* Sc4C2Bi in R-3m, Ge_Bi defect, 1/4 substitution: r2SCAN meta-GGA substitution energy -0.03 eV
* Mn2YPN(100) surface in Cmcm, film 7.1 angstroms in thickness: HSE12s (remark: doubtful: this k-mesh is coarse for a metal) vacuum work function 3.28 eV
* MnLa2MgO6(11-20) surface in R-3, film 11.0 angstroms in thickness: DFT (PBEsol) ionization potential 5.45 eV
* In5Ga2P5As2 in Cm, neutral As vacancy (next to 3 Ga and 1 In), 42-atom cell: DFT-LDA (remark: doubtful) total spin moment per cell 0.000 Bohr magnetons, maximum site-projected spin moment 0.000 Bohr magnetons
* Zr3GeO8 in I-42m, Cu_Zr defect (4-fold site), 1/12 substitution: HSE06 hybrid DFT substitution energy 12.44 eV
* ZnIr3Fe2(110) surface in P4/mmm, film 3.8 angstroms in thickness: DFT-LDA (remark: doubtful: it includes the strain energy of another functional's geometry) E_surf 3.58 J/m²
* YPd2Ga in Pnma, (110) surface, 7.6 Å film: r2SCAN+SOC (remark: doubtful: it includes the strain energy of another functional's geometry) E_surf 1.32 J/m²
* Ta3B2, (101) film, about 9 Å thick, with V for the outermost Ta: HSE06 hybrid DFT DOS near EF (about ±0.2 eV) 0.322 states/eV per atom
* Al8CuRh2(010) surface in C2/m, film 13.6 angstroms in thickness: HISS (remark: doubtful: it includes the strain energy of another functional's geometry) E_surf 1.15 J/m²
* Pd4GeSi3 in Pm, Ni_Si defect (site 3 of 3), 1/12 substitution: r2SCAN meta-GGA (remark: doubtful: the average over energy may be far from the value at the Fermi level itself, and can even change the other way) DOS near EF (about ±0.4 eV) 0.265 states/eV per atom
* NbW4 in I4/m: r2SCAN+SOC volume 16.3 Å³ per atom
* AgMo6Se8 Chevrel phase, neutral V_Se defect (next to 4 Mo), 30-atom simulation cell, with respect to the elemental phases: HSE06 hybrid DFT (remark: doubtful: it includes the strain energy of another functional's geometry) E_form 2.21 eV
* Ti2C in I41/amd, Ge_C defect, 1/8 substitution: MACE-MPA-0 (machine-learned potential) substitution energy 3.07 eV
* InGaS2 in C2/c, (010) surface, 11.9 Å film: r2SCAN+SOC E_surf 0.28 J/m²
* SrAl3Si in I4mm, neutral Al vacancy (4-fold site), 45-atom cell, from the pure elements: r2SCAN meta-GGA E_form 0.47 eV
* AlNdH6(11-20) surface in R-3m, film 6.3 angstroms in thickness: HSE06 hybrid DFT net magnetization 0.38 μB/atom